Computed values

| crystal | space group | case | functional | result |
|---|---|---|---|---|
| Nb3Te3Se | P63/m | random solid solution | r2SCAN+rVV10 | average Nb–Te bond length 2.85 angstrom; average Nb–Se bond length 2.72 angstrom |
| Ni0.492Co0.508 | Fm-3m | random solid solution | DFT (r2SCAN) | average first-neighbour Ni–Ni interatomic distance 2.46 angstrom; average Ni–Co bond length 2.47 angstrom; average first-neighbour Co–Co interatomic distance 2.46 angstrom |
| BAs0.969N0.031 | F-43m | random solid solution | DFT (r2SCAN) | average B–As bond length 2.07 angstrom; average B–N bond length 1.71 angstrom |
| Ni1.5Mg0.5V2O7 | P21/c | random alloy | r2SCAN+U | average Ni–O bond length 2.05 angstrom; average Mg–O bond length 2.07 angstrom |
| Ir0.492Cu0.508 | Fm-3m | random solid solution | DFT (r2SCAN) | average first-neighbour Ir–Ir interatomic distance 2.65 angstrom; average Ir–Cu bond length 2.65 angstrom; average first-neighbour Cu–Cu interatomic distance 2.62 angstrom |
| Ag0.75Cu0.25InSe2 | I-42d | random solid solution | r2SCAN+rVV10 | average Ag–Se bond length 2.63 angstrom; average Cu–Se bond length 2.42 angstrom |
| AgIn0.733Rh0.267O2 | R-3m | random solid solution | DFT (r2SCAN) | average In–O bond length 2.17 angstrom; average Rh–O bond length 2.06 angstrom |
| Al0.5Mn0.5B2 | P6/mmm | random solid solution | DFT (r2SCAN) | average Al–B bond length 2.36 angstrom; average Mn–B bond length 2.37 angstrom |
| Al0.633V0.367Sb | F-43m | random alloy | r2SCAN+rVV10 | average Al–Sb bond length 2.67 angstrom; average V–Sb bond length 2.68 angstrom |
| InAlN (In content 50%) | P63mc | random solid solution | DFT (r2SCAN) | average In–N bond length 2.14 angstrom; average Al–N bond length 1.92 angstrom |
| InAlN (In content 11.7%) | P63mc | random solid solution | DFT (r2SCAN) | average In–N bond length 2.11 angstrom; average Al–N bond length 1.90 angstrom |
| Hf0.9Ti0.1S3 | P21/m | random solid solution | r2SCAN+rVV10 | average Hf–S bond length 2.62 angstrom; average Ti–S bond length 2.54 angstrom |